Calculated properties

orthorhombic Ir3Pt2CoFe2 in #25 by PW91 -> magnetic moment 0.9 Bohr magnetons per atom
SnSi2O6 in C2, +3% uniaxial strain along [100] by PBEsol -> total energy per atom referenced to zero strain 1.575 meV/atom, uniaxial normal stress (compression negative) 1.250 GPa
orthorhombic Al2CuRu in #65, -1.5% biaxial strain in the (100) plane by PBEsol -> theoretical energy gap 0.0 eV
Mg4InCrO7 in P63/mmc by r²SCAN -> largest single-site spin moment (m_max) 2.900 Bohr magnetons